Calculated properties

Compound; Symmetry; System; Functional; Remark; Top optical phonon [cm⁻¹]
Rn; P6_3/mmc, No. 194; at p = 3 GPa; rVV10; without LO-TO splitting; 74